{"formula": "VCuAu", "sg": "Ama2", "xc": "OFR2", "density of states within about 0.4 eV of the Fermi level [states/eV per atom]": 0.834}